Simulation summary

formula; symmetry; theory; result
K2Ti(BO3)2; R-3m; DFT-r2SCAN; distance to the next valence band 0.41 eV
VRuP₂; Pmc2₁; DFT-r2SCAN; net moment 0.00 μB/atom
Bi₂Ti₂O₇; C2/m; DFT-r2SCAN; "nearest neighbours (Ti–O) 1.79 Å; nearest neighbours (Bi–O) 2.23 Å"
Rb₂SnTeS₂; C2/m; r2SCAN+rVV10; "hole mass (along b) 0.80 m_e; hole mass (at 8° from [10−1]) 1.5 m_e; hole mass (at 14° from [101]) 3.2 m_e"